crystal & case & functional & result \\
\hline
the gas-phase abstraction ScCl3 + GeH3 → ScCl2 + GeH3Cl & - & ωB97X-D3(BJ) & internuclear separation of the reacting Sc–Cl bond in the first reactant 2.27 Å; Mayer bond index for the Sc-Cl bond that reacts in the first reactant 1.09; Hirshfeld atomic charge on scandium in reactant 1 0.70 e \\
transition state of the gas-phase ligand exchange ScCl3 + Si(CH3)3(N(CH3)2) → Sc(N(CH3)2)Cl2 + SiCl(CH3)3 & singlet PES & ωB97X-D3(BJ) & bond-breaking Sc···Cl distance 2.45 Å; Mayer bond order of the scissile scandium–chlorine bond 0.56; bond-breaking Si···N distance 2.40 Å; Mayer bond order of the scissile silicon–nitrogen bond 0.32; Sc-N distance (forming bond) 2.04 Å; BO_Mayer(Sc–N) of the forming bond 0.71 \\